crystal & symmetry & case & functional & remark & result & measured \\
\hline
Hf$_{4}$GaO$_{8}$ & F$\bar{4}$3m & -0.5% biaxial strain parallel to (001) & DFT-LDA & - & DOS within ~0.4 eV of E$_{F}$ 0.226 states/eV per atom & - \\
ordered Ta$_{0.5}$Nb$_{0.5}$W$_{0.5}$Mo$_{0.5}$ & P4$_{2}$22 & - & r²SCAN & - & DOS within ~0.4 eV of E$_{F}$ 0.712 states/eV per atom; energy difference ΔE with respect to the F$\bar{4}$3m ordered configuration -1.933 meV/atom & - \\
MgNi2Ga & Fm-3m & - & r²SCAN & - & DOS within ~0.4 eV of E$_{F}$ 0.565 states/eV per atom & - \\
Pb$_{2}$Bi$_{2}$S$_{5}$ & P$\bar{3}$m1 & P$\bar{3}$m1 ordered phase, 0% dissimilar pairs & r²SCAN+rVV10 & - & DOS within ~0.4 eV of E$_{F}$ 0.426 states/eV per atom & - \\
WHfS$_{2}$Te$_{2}$ & P$\bar{3}$m1 & under 4.5 GPa pressure & mBEEF & - & DOS within ~0.4 eV of E$_{F}$ 0.419 states/eV per atom & - \\
Rh$_{4}$CuZnGa$_{2}$ & P4/mmm & P4/mmm ordered phase, 33% dissimilar pairs & GGA-PBEsol & - & DOS within ~0.4 eV of E$_{F}$ 0.676 states/eV per atom; E − E(P4/mmm order, 100% unlike pairs) 24.72 meV/atom & - \\
Mn$_{3}$Pt & P$\bar{4}$m2 & +1.5% biaxial strain parallel to (100) & r²SCAN & - & DOS within ~0.4 eV of E$_{F}$ 0.604 states/eV per atom; maximum local spin moment 3.443 μ_B & unstrained Mn3Pt (Cu3Au type, Pm-3m): ordered moment 3 μB (for Mn, 77 K, atomically ordered) \\
ordered MnAl$_{2.5}$Ga$_{0.5}$ & Pbam & - & r²SCAN & not the ground state & DOS within ~0.4 eV of E$_{F}$ 0.378 states/eV per atom; maximum local spin moment 3.418 μ_B & - \\